In experiments on Ba3Se5Si (orthorhombic, Pnma), the band gap is 2.58 eV. Calculations on Ba3Se5Si (I4/mcm) with HSE06 yield a theoretical energy gap of 2.5 eV.